Calculated properties

Task: estimate the r²SCAN+rVV10 result for the point defect Cuᵢ in CdSc₂Te₄ in Fd-3m, No. 227.
Answer: relaxation volume Ω_rel of an interstitial copper atom 5.0 Å^3 and change in the cell's net magnetic moment due to a single copper interstitial 0.00 Bohr magnetons

Task: estimate the DFT-r2SCAN result for interstitial Cu in MoTeO6 in P21/c.
Answer: relaxation volume Ω_rel of an interstitial copper atom 17.1 Å^3 and change in the cell's net magnetic moment due to a single copper interstitial 0.00 Bohr magnetons

Q: What does r²SCAN+rVV10 give for interstitial Cu in Cd8Te7Se in F-43m (remark: in a cell of 16 atoms)?
A: The relaxation volume Ω_rel of an interstitial copper atom is 14.2 Å^3.